[r²SCAN on r²SCAN+rVV10 geometries] vacuum-separated HfO2 (101) slab containing 6 cation planes and constructed from the tetragonal structure (space group P42/nmc), indexed using lattice constants 3.6 × 3.6 × 5.2 Å, uncoated, 1 V_O and 2 Hf-site Al per lateral cell of 45 Å², dopants confined to the outermost cation plane (remark: the same calculation in r2SCAN+rVV10 missed its lab check; the doped film is only metastable; the doped film is only metastable with the dopants in the middle): dopant site energy relative to the mid-film position (negative = more stable) = -0.690 eV per Al
[r²SCAN+rVV10] isolated slab with 6 metal-atom layers built from bulk P21/c ZrO2 in the (-111) orientation, clean surfaces, 2 Al substituting for Zr and 1 O vacancy per 44 Å² cell, dopants in the subsurface (second) cation layer (remark: this method missed its lab check; the doped film is only metastable with the dopants in the middle): dopant site energy relative to the mid-film position (negative = more stable) = -0.467 eV per Al